Simulation summary

According to PBEsol (partly with r2SCAN force constants) + T-matrix and Boltzmann transport, Ge on Si's site in β-Si3N4 (P63/m) (charge -2, Ge relaxed off the site, like an interstitial beside a vacancy, no free-carrier scattering, 1e20 defects/cm³) (remark: the same calculation in r2SCAN missed its lab check on dopants that give free carriers; the defect's scattering is probably a little low; this method makes the pure crystal's conductivity far too high) has an avg. phonon-defect relaxation rate 1/τ_def (f = 2 THz) of 1.6 ns⁻¹, an avg. phonon-defect relaxation rate 1/τ_def (f = 3 THz) of 17 ns⁻¹, an avg. phonon-defect relaxation rate 1/τ_def (f = 4 THz) of 230 ns⁻¹, an avg. phonon-defect relaxation rate 1/τ_def (f = 6 THz) of 150 ns⁻¹, an avg. phonon-defect relaxation rate 1/τ_def (f = 8 THz) of 190 ns⁻¹ and an avg. phonon-defect relaxation rate 1/τ_def (f = 12 THz) of 150 ns⁻¹.